First-principles data

## amorphous Si3N4 film surface with NH2 and NH site densities of 4.3 and 4.3 nm⁻², respectively, reaction Ru(tmm)(CO)3 → Ru(tmm)(CO)2* + CO (Ru(tmm)(CO)3 = tricarbonyl(trimethylenemethane)ruthenium) at a full inhibitor layer of butylamine (bound by BuNH2 → C4H11N*; 1.7 per nm²), 1.16 nm² supercell, gas pressure 10 Pa
transition-state theory on ωB97M-V//r2SCAN+rVV10 results
remark: not checked against measurements; an unconfirmed saddle; its edge-sharing tetrahedra may be unusually reactive; one patch of a glass that a learned potential made; the reference layer relaxed to a lower form; the slab has a lower form; with estimated vibrations
log10 of the rate constant of the reaction from the adsorbed state in s⁻¹ (250 °C): -4.0

## methylated amorphous SiO2 (a model of SiOCH), with 2.8 Si-CH3 and 1.4 OH per nm², reaction pyrrole → NC4H4* + H* (by N-H scission, opening one of the surface's Si-O bonds), 1.45 nm² cell, gas at 10 Pa
transition-state theory on optB88-vdW//r2SCAN+rVV10 results
remark: r2SCAN+rVV10 missed its lab check on sticking probabilities; one patch of a glass that a learned potential made; the slab may have a lower form; with estimated vibrations
log10 of the rate constant of the reaction from the adsorbed state in s⁻¹ (250 °C): -7.6

## TiN(100) (clean surface), reaction IiPr → C9H15N2* + H* (by C-H scission, with the H going to the surface's N; IiPr = 1,3-diisopropylimidazol-2-ylidene), 1.16 nm² supercell, gas pressure 10 Pa
transition-state theory on optB88-vdW//r2SCAN+rVV10 results
remark: r2SCAN+rVV10 missed its lab check on sticking probabilities; crowded by its periodic images; with estimated vibrations
log10 of the rate constant of the reaction from the adsorbed state in s⁻¹ (250 °C): 2.3

## a-HfO2 (6.7 OH/nm²), reaction [CH3O3S]* + HfCl4 → Cl* + [CH3O3S]HfCl3* at a full inhibitor layer of methanesulfonic acid (bound by MeSO3H + OH* → CH3SO3* + H2O; 4.2 per nm²), less one molecule per cell,, 1.19 nm² supercell, gas pressure 10 Pa
transition-state theory on rev-vdW-DF2//r2SCAN+rVV10 results
remark: not checked against measurements; one patch of a glass that a learned potential made; other bonds change too; the reference layer relaxed to a lower form; with estimated vibrations
log10 of the rate constant of the reaction from the adsorbed state in s⁻¹ (250 °C): 5.5

## bare W(110) slab, reaction [C4H7O]* + HfCp2Me2 → Me* + [C4H7O]Hf(C5H5)2Me* (HfCp2Me2 = bis(cyclopentadienyl)dimethylhafnium) at a full inhibitor layer of butanal (bound by butanal → C4H7O* + ½ H2; 4.0 per nm²), less one molecule per cell,, 1.48 nm² supercell, gas pressure 10 Pa
transition-state theory on optB88-vdW//r2SCAN+rVV10 results
remark: not checked against measurements; with estimated vibrations
log10 of the rate constant of the reaction from the adsorbed state in s⁻¹ (250 °C): 1.5

## a-Al2O3 (7.2 OH/nm²), reaction MoO2Br2 → MoO2Br* + Br* at a full inhibitor layer of acetylacetone (enol) (bound by Hacac + OH* → C5H7O2* + H2O; 3.6 per nm²), less one molecule per cell,, 1.11 nm² supercell, gas pressure 10 Pa
transition-state theory on HSE06-D3(BJ)//r2SCAN+rVV10 results
remark: not checked against measurements; from a constrained structure, not a true saddle; one patch of a glass that a learned potential made; the slab has a lower form; with estimated vibrations
log10 of the rate constant of the reaction from the adsorbed state in s⁻¹ (400 °C): 4.1

## bare Ru(0001) slab, reaction Ru(chd)(CO)3 → C9H7O3Ru* + H* (by C-H scission; Ru(chd)(CO)3 = tricarbonyl(1,3-cyclohexadiene)ruthenium) at a full inhibitor layer of butanal (bound by butanal → C4H7O* + ½ H2; 3.8 per nm²), 1.57 nm² supercell, gas pressure 10 Pa
transition-state theory on rev-vdW-DF2//r2SCAN+rVV10 results
remark: not checked against measurements; the inhibitors move aside, over an unknown barrier; with estimated vibrations
log10 of the rate constant of the reaction from the adsorbed state in s⁻¹ (250 °C): -1.0

## amorphous RuO2 film on Ru(0001) bearing 3.8 OH/nm² (model of the native oxide on Ru), reaction O-[C3H9Si]* + Hf(NMe2)4 → O-Hf(NMe2)3* + [C3H9Si]NMe2 (Hf(NMe2)4 = tetrakis(dimethylamido)hafnium) at a full inhibitor layer of (dimethylamino)trimethylsilane (bound by SiMe3(NMe2) + H* → SiC3H9* + C2H7N; 2.5 per nm²), less one molecule per cell,, 1.57 nm² supercell, gas pressure 10 Pa
transition-state theory on rev-vdW-DF2//r2SCAN+rVV10 results
remark: not checked against measurements; from a constrained structure, not a true saddle; its electronic state is in doubt; one patch of a glass that a learned potential made; other bonds change too; the top may be a constrained point on the way into the layer; with estimated vibrations
log10 of the rate constant of the reaction from the adsorbed state in s⁻¹ (250 °C): -13.9

## Si0.5Ge0.5(100)-(2×1), with one H on each dimer atom, reaction Si-H* + SiMe3(NMe2) → Si-NMe2* + SiHMe3 (SiMe3(NMe2) = (dimethylamino)trimethylsilane), 1.22 nm² cell, gas at 10 Pa
transition-state theory on HSE06-D3(BJ)//r2SCAN+rVV10 results
remark: r2SCAN+rVV10 missed its lab check on sticking probabilities; one random arrangement of the alloy; with estimated vibrations
log10 of the rate constant of the reaction from the adsorbed state in s⁻¹ (250 °C): -2.0

## bare Mo(110), reaction Mo(MeCp)(CO)2(NO) → Mo(MeCp)(CO)2* + NO* (Mo(MeCp)(CO)2(NO) = dicarbonyl(methylcyclopentadienyl)(nitrosyl)molybdenum), 1.12 nm² cell, gas at 10 Pa
transition-state theory on optB88-vdW//r2SCAN+rVV10 results
remark: r2SCAN+rVV10 missed its lab check on sticking probabilities; the adsorbed molecule has a nearly broken bond; with estimated vibrations
log10 of the rate constant of the reaction from the adsorbed state in s⁻¹ (250 °C): -2.2

## hydroxylated m-ZrO2(-111), bridging OH coverage 4.5 nm⁻², reaction [C4H9S]* + HfCl4 → Cl* + [C4H9S]HfCl3 at a full inhibitor layer of butanethiol (bound by BuSH + OH* → C4H9S* + H2O; 3.0 per nm²), less one molecule per cell,, 1.33 nm² supercell, gas pressure 10 Pa
transition-state theory on ωB97M-V//r2SCAN+rVV10 results
remark: not checked against measurements; from a constrained structure, not a true saddle; the products lie above the transition state; the top may be a constrained point on the way into the layer; with estimated vibrations
log10 of the rate constant of the reaction from the adsorbed state in s⁻¹ (250 °C): -3.3

## H-terminated Si(100)-(2×1), one H per surface dimer atom, reaction Si-H* + HfCpCl3 → Si-HfCl3* + CpH (HfCpCl3 = trichloro(cyclopentadienyl)hafnium), 1.18 nm² supercell, gas pressure 10 Pa
transition-state theory on rev-vdW-DF2//r2SCAN+rVV10 results
remark: this method missed its lab check on sticking probabilities; the saddle may be that of another motion; with estimated vibrations
log10 of the rate constant of the reaction from the adsorbed state in s⁻¹ (250 °C): -6.5

## a-Ta2O5 (4.7 OH/nm²), reaction O-H* + HfCl4 → O-HfCl3* + HCl at a full inhibitor layer of butylphosphonic acid (bound by BuPO3H2 + OH* → PC4H10O3* + H2O; 4.7 per nm²), less one molecule per cell,, 1.27 nm² supercell, gas pressure 10 Pa
transition-state theory on rev-vdW-DF2//r2SCAN+rVV10 results
remark: not checked against measurements; an unconfirmed saddle; one patch of a glass that a learned potential made; the reference layer relaxed to a lower form; the slab has a lower form; with estimated vibrations
log10 of the rate constant of the reaction from the adsorbed state in s⁻¹ (250 °C): -6.9

## bare Cu(111) slab, reaction RuO4 → RuO3* + O* at a full inhibitor layer of butylamine (bound by BuNH2 → C4H10N* + ½ H2; 6.1 per nm²), 1.48 nm² supercell, gas pressure 10 Pa
transition-state theory on rev-vdW-DF2//r2SCAN+rVV10 results
remark: not checked against measurements; from a constrained structure, not a true saddle; the adsorbed precursor is ionized, so this holds only at about one per cell; the rate leaves out the wait in a deeper state, so may be far too fast; the top may be a constrained point on the way into the layer; with estimated vibrations
log10 of the rate constant of the reaction from the adsorbed state in s⁻¹ (250 °C): -5.5

## Cu2O(100) with bridging OH at an areal density of 5.6/nm², standing in for copper's native oxide, reaction O-H* + MoO2Br2 → O-MoOBr2(OH)*, 1.43 nm² supercell, gas pressure 10 Pa
transition-state theory on optB88-vdW//r2SCAN+rVV10 results
remark: r2SCAN+rVV10 missed its lab check on sticking probabilities; an electron probably moves on adsorption; its electronic state is in doubt; with estimated vibrations
log10 of the rate constant of the reaction from the adsorbed state in s⁻¹ (250 °C): 3.1

## wurtzite CoO(0001) with 5.7 bridging OH per nm² (a model of cobalt's native oxide), reaction [C6H5N]H* + Hf(NMe2)4 → [C6H5N]Hf(NMe2)3* + HNMe2 (Hf(NMe2)4 = tetrakis(dimethylamido)hafnium) at a full inhibitor layer of aniline (bound by aniline + OH* → C6H6N* + H2O; 3.6 per nm²), 1.40 nm² cell, gas at 10 Pa
transition-state theory on HSE06-D3(BJ)//r2SCAN+rVV10 results
remark: not checked against measurements; with estimated vibrations
log10 of the rate constant of the reaction from the adsorbed state in s⁻¹ (250 °C): -20.2